crystal, space group, system, method, remark, result
C, Fd-3m, "Ti migration by the interstitial mechanism, path: the lowest for long-range travel, charge 0", DFT-HSE06, -, migration energy barrier 1.38 eV
isolated system of one neutral cadmium atom and one neutral iridium atom, -, "lowest state found, E(AB) − E(A) − E(B)", scalar-relativistic ωB97M-V, "not checked against measurements; lacks spin-orbit coupling, which matters here", pair potential V(r) at r = 1.8 Å 8.647 eV; pair potential V(r) at r = 2 Å 2.763 eV; pair potential V(r) at r = 2.2 Å 0.462 eV; pair potential V(r) at r = 2.4 Å -0.462 eV
3C-SiC, -, "missing Si atom neighboring an O substitutional on C, 3C polytype, charge 0, spin 1, about C3v symmetry, nucleus: Si with 4 C at 1.88 to 1.89 Å, 4.66 Å from the atom with the most spin, mean of 6 alike", DFT-HSE06, the isotropic part lacks core polarization, isotropic part of the ²⁹Si hyperfine tensor -1.57 MHz; anisotropic HF interaction constant b for ²⁹Si (defined by A∥ = a + 2b) -0.44 MHz
Si, Fd-3m, "(110)-oriented surface, slab thickness 19.2 Å, stepped cut, lateral cell dimensions 7.69 × 10.88 Å, one of the two faces, Si at depth 0.42 Å from its uppermost atom", DFT-r2SCAN, -, q_Bader -0.23 e; nearest-neighbour Si-Si distance 2.29 Å
Si0.5Ge0.5(100)-(2×1) with one H per dimer atom, -, "etch step (*Si)SiF3 + HF(g) + H2O(g) → *SiH + H2O(g) + SiF4(g) (HF breaking the last Si-Si back bond, with H2O as the proton's relay; once the site has reacted with 2 HF), one Si at the site starts with bonds of 1.58, 1.59 and 1.59 Å to F and 2.33 Å to another Si, simulation cell of 1.22 nm²", transition-state theory on rev-vdW-DF2//r2SCAN+rVV10, r2SCAN+rVV10 missed its lab check on barriers; one random arrangement of the alloy, "lg(k/s⁻¹) at 25 °C, reactant already adsorbed -10.0; lg(k/s⁻¹) at 250 °C, reactant already adsorbed -1.5; lg(k/s⁻¹) at 600 °C, reactant already adsorbed 3.0"
non-crystalline In–Ga–Zn oxide with [In]:[Ga]:[Zn] = 1:3:6, -, "O atom (bonded to 1 In, 2 Ga and 1 Zn; 3.19 Å from the defect) at interstitial H (charge +1; as a hydroxyl; nearest metals Zn at 2.5 Å, Zn at 2.7 Å, In at 2.7 Å, Zn at 2.7 Å and Ga at 2.8 Å)", DFT-r2SCAN, such values missed their lab check; a learned potential made the glass; includes a lasting rearrangement of the glass, oxygen-17 quadrupolar coupling C_Q 2.57 MHz; η (EFG) 0.64
reaction 3 Ir(EtCp)(cod)(g) + 5 SiH3N(CH3)2(g) → Ir3Si5(s) + 3 cyclo[C(CHCH3)CHCHCHCH](g) + 3 CHCCCH(g) + 17/2 C2H2(g) + 5 HCN(g) + 28 H2(g), -, "cod: 1,5-cyclooctadiene", rev-vdW-DF2, "this method missed its lab check, putting depositions too far uphill", reaction energy without zero-point or thermal corrections 45.64 eV; Gibbs free energy of reaction at 200 °C and 1 bar partial pressure of each gas 12.45 eV; Gibbs free energy of reaction at 300 °C and 1 bar partial pressure of each gas 6.82 eV; Gibbs free energy of reaction at 400 °C and 1 bar partial pressure of each gas 1.12 eV
reaction Al(CH3)2Cl* + IrF6* → Al(CH3)2ClF* + IrF5* on the Al/Ir-terminated IrAl(110) surface, -, -, harmonic transition-state theory on rev-vdW-DF2, this method missed its lab check on barriers; the surface itself rearranges; further bonds break past the saddle, "log10 of the site-normalized forward rate constant in s⁻¹ at unit coverages, 200 °C 9.8; log10 of the site-normalized forward rate constant in s⁻¹ at unit coverages, 300 °C 10.3; log10 of the site-normalized forward rate constant in s⁻¹ at unit coverages, 400 °C 10.7"